First-principles data

PtRuF6 (space group R-3)
functional: r²SCAN linear response
linear-response magnon bandwidth W: 136 meV
Curie-Weiss temperature from linear response: -227 K
spin-wave velocity vsw from linear-response theory: 37.8 km/s

CoRbO2 (space group I-42d)
functional: r²SCAN linear response
linear-response magnon bandwidth W: 194 meV

Cr4CoCuS8 (space group F-43m)
functional: r²SCAN linear response
linear-response magnon bandwidth W: 108 meV
Curie-Weiss temperature from linear response: -42 K
TC^MFA (linear response): 436 K

Fe3Co2Cs3O10 (space group I-42d)
functional: r²SCAN linear response
linear-response magnon bandwidth W: 295 meV
Curie-Weiss temperature from linear response: -2069 K
spin-wave velocity vsw from linear-response theory: 87.5 km/s

Fe2Sr3O5Br2 (space group I4/mmm)
functional: r²SCAN linear response
linear-response magnon bandwidth W: 131 meV
Curie-Weiss temperature from linear response: -1221 K
spin-wave velocity vsw from linear-response theory: 47.1 km/s

VAuF7 (space group P1)
functional: r²SCAN linear response
linear-response magnon bandwidth W: 402 meV
Curie-Weiss temperature from linear response: -234 K
spin-wave velocity vsw from linear-response theory: 264.2 km/s

hexagonal nickel selenide
functional: r²SCAN linear response
linear-response magnon bandwidth W: 339 meV
Curie-Weiss temperature from linear response: -571 K
spin-wave velocity vsw from linear-response theory: 112.7 km/s

CrTiO3 (space group P-1)
functional: r²SCAN linear response
linear-response magnon bandwidth W: 910 meV
Curie-Weiss temperature from linear response: -147 K
spin-wave velocity vsw from linear-response theory: 26.0 km/s
T_N^MFA (linear response): 600 K

FeNaSe2 (space group I-42d)
functional: r²SCAN linear response
linear-response magnon bandwidth W: 164 meV
Curie-Weiss temperature from linear response: -1225 K
spin-wave velocity vsw from linear-response theory: 61.8 km/s

YbCrAs (space group P4/nmm)
functional: r²SCAN linear response
linear-response magnon bandwidth W: 223 meV
Curie-Weiss temperature from linear response: -2208 K
spin-wave velocity vsw from linear-response theory: 72.0 km/s

Fe2Sr3SiO8 (space group Pmc2_1)
functional: r²SCAN linear response
linear-response magnon bandwidth W: 136 meV
Curie-Weiss temperature from linear response: -1226 K
spin-wave velocity vsw from linear-response theory: 49.5 km/s

NiSr2H2O2 (space group I4/mmm)
functional: r²SCAN linear response
linear-response magnon bandwidth W: 552 meV
Curie-Weiss temperature from linear response: -1032 K
spin-wave velocity vsw from linear-response theory: 209.6 km/s
T_N^MFA (linear response): 1191 K

CrSrO2 (space group P4/mmm)
functional: r²SCAN linear response
linear-response magnon bandwidth W: 134 meV
Curie-Weiss temperature from linear response: -999 K
spin-wave velocity vsw from linear-response theory: 56.0 km/s

MnNi3O4 (space group Pm-3m)
functional: r²SCAN linear response
linear-response magnon bandwidth W: 161 meV
Curie-Weiss temperature from linear response: -275 K
spin-wave velocity vsw from linear-response theory: 27.1 km/s

NiAs2O6 (space group P-31m)
functional: r²SCAN linear response
linear-response magnon bandwidth W: 11 meV
Curie-Weiss temperature from linear response: -40 K
spin-wave velocity vsw from linear-response theory: 7.1 km/s

polar lithium osmate
functional: r²SCAN linear response
linear-response magnon bandwidth W: 263 meV

PdNiRb2F6 (space group P4/mmm)
functional: r²SCAN linear response
linear-response magnon bandwidth W: 367 meV
Curie-Weiss temperature from linear response: -627 K
spin-wave velocity vsw from linear-response theory: 66.8 km/s

ReRaO3 (space group Pm-3m)
functional: r²SCAN linear response
linear-response magnon bandwidth W: 332 meV
Curie-Weiss temperature from linear response: -1073 K
spin-wave velocity vsw from linear-response theory: 118.1 km/s

CsAgFe2Te4 (space group P2)
functional: r²SCAN linear response
linear-response magnon bandwidth W: 183 meV
Curie-Weiss temperature from linear response: -1575 K
spin-wave velocity vsw from linear-response theory: 77.2 km/s

CuFeCr4Se8 (space group F-43m)
functional: r²SCAN linear response
linear-response magnon bandwidth W: 109 meV
Curie-Weiss temperature from linear response: -206 K
spin-wave stiffness D from linear response: 275 meV Å²
TC^MFA (linear response): 424 K

CuAcO3 (space group Pm-3m)
functional: r²SCAN linear response
linear-response magnon bandwidth W: 457 meV
Curie-Weiss temperature from linear response: -732 K
spin-wave velocity vsw from linear-response theory: 167.8 km/s

Pd2RbF5 (space group Imma)
functional: r²SCAN linear response
linear-response magnon bandwidth W: 35 meV
Curie-Weiss temperature from linear response: -63 K

CoSrN (space group P4_2/mmc)
functional: r²SCAN linear response
linear-response magnon bandwidth W: 483 meV
Curie-Weiss temperature from linear response: -701 K
spin-wave velocity vsw from linear-response theory: 172.8 km/s

barium monoferrite (Fe2BaS4)
functional: r²SCAN linear response
linear-response magnon bandwidth W: 262 meV
Curie-Weiss temperature from linear response: -2500 K
spin-wave velocity vsw from linear-response theory: 111.0 km/s
T_N^MFA (linear response): 2170 K